DFT results

* CsV3O8 (space group P2_1/m, No. 11): r2SCAN+rVV10 formation energy -2.58 eV per atom
* MgZn4Se5 (space group P3m1): r²SCAN formation energy -0.96 eV per atom